Simulation summary

We ran r2SCAN meta-GGA on orthorhombic caesium difluorophosphate [Pnma] and found that its mean electron mass is 0.53 m_e.
We ran r²SCAN+U on CoCr2TiO6 [R3] and found that its shear modulus is 98.9 GPa, its Young's modulus is 257 GPa, its Poisson ratio is 0.30, its density is 5.09 g/cm³, its hydrostatic bulk modulus is 215 GPa and its universal anisotropy index is 0.02.
When TiNiSi-type AlPdHo is calculated with r2SCAN meta-GGA, the elastic constant (C44) is 64.9 GPa, the elastic constant (C55) is 22.0 GPa and the elastic constant (C66) is 32.7 GPa.
We ran r²SCAN+U+rVV10 on TlCaVBr6 [C2/c] and found that its mean Bader basin volume (Tl) is 32.3 Å³, its mean Bader basin volume (Ca) is 13.7 Å³, its mean Bader basin volume (V) is 10.4 Å³ and its mean Bader basin volume (Br) is 39.1 Å³.
We ran r²SCAN+U on rhombohedral PbNiSe2O8 [R-3] and found that its effective density of valence states at 300 K is 6.7e+20 per cm³, its distance to the next valence band of its spin is 0.01 eV and its distance to the valence top of the other spin is 0.19 eV.
When rhombohedral HfBi2SrO6 [R3] is calculated with r2SCAN meta-GGA, the gap slope with pressure is -5.9 meV/GPa, the computed gap slope with log volume is 0.35 eV, the computed least direct gap slope with log volume is 1.06 eV and the hydrostatic bulk modulus is 59.8 GPa.
When tetragonal Pt3Mg [I4/mmm] is calculated with r2SCAN meta-GGA, the interband ε2 (3 eV) is 14 and the interband ε2 (5 eV) is 5.4.
When Mn3NiAl4 [P4/mmm] is calculated with r2SCAN meta-GGA, the electrons per atom (filled shells, Mn 3d) is 5.8, the band centre from the Fermi level (filled shells, Mn 3d) is -2.38 eV, the electrons per atom (filled shells, Ni 3d) is 9.0, the band centre from the Fermi level (filled shells, Ni 3d) is -2.48 eV, the electrons per atom (filled shells, Al 3p) is 2.5 and the band centre from the Fermi level (filled shells, Al 3p) is -3.94 eV.